| Crystal | System | Theory | Remark | Result |
|---|---|---|---|---|
| Pb-doped ZnO (P63mc, 2.78% of Zn sites substituted, 1.2×10²¹ cm⁻³) | non-SOC calculation, ordered array of neutral impurities, host at its undoped r2SCAN lattice constants | TASK on r2SCAN geometries | not checked against measurements; the conduction band edge is ill-defined | conduction band edge shift ΔE_c on doping (lowest split level) -1.687 eV; CB-edge spectral weight in the lowest split level 25 %; ΔE of the second-lowest split CBM level (doped minus undoped) 0.421 eV; fraction of conduction-band-edge spectral weight in the second lowest of the split levels 72 % |
| SiGe (space group F-43m) doped with 7.3×10²⁰ cm⁻³ Se occupying 3.12% of the Si sublattice | ordered alloy, neutral dopants in a periodic supercell, undoped r2SCAN lattice parameters, -43m site symmetry, without SOC | HSE06 on r2SCAN geometries | not checked against measurements; its carriers are neither clearly free nor bound; the conduction band edge is ill-defined | conduction band edge shift ΔE_c on doping (lowest split level) -0.354 eV; CB-edge spectral weight in the lowest split level 33 %; ΔE of the second-lowest split CBM level (doped minus undoped) 0.006 eV; fraction of conduction-band-edge spectral weight in the second lowest of the split levels 37 %; shift ΔE of the third-lowest CBM-derived level upon doping 0.199 eV; share of spectral weight in the third-lowest sublevel of the split CBM 28 % |
| 4H-SiC (space group P6₃mc) in which Cd replaces 2.78% of the Si atoms (1.3×10²¹ cm⁻³) | charge-neutral periodic doping, hexagonal site bonded to 4 carbon atoms, cell fixed to the undoped r2SCAN lattice, dopant site symmetry 3m, no spin-orbit interaction | HSE06 on r2SCAN geometries | not checked against measurements; another form is close in energy, and other methods may prefer it | shift due to doping of the lowest-lying minority-spin state of the split conduction band minimum (CBM) 0.060 eV; weight of the conduction band minimum (CBM) state in its lowest split level, minority spin 66 %; ΔE on doping, 2nd-lowest split CBM level (minority spin) 0.355 eV; spectral weight of the 2nd-lowest sublevel of the split CB edge for minority spin 29 % |
| CdTe (space group F-43m) doped with 2.3×10²⁰ cm⁻³ N occupying 1.56% of the Te sublattice | periodically arranged neutral impurities, cell dimensions from r2SCAN+rVV10 for the undoped crystal, no spin-orbit interaction | r²SCAN | not checked against measurements | conduction band edge shift ΔE_c on doping (lowest split level) -0.123 eV; CB-edge spectral weight in the lowest split level 89 %; ΔE of the second-lowest split CBM level (doped minus undoped) 0.700 eV; fraction of conduction-band-edge spectral weight in the second lowest of the split levels 9 % |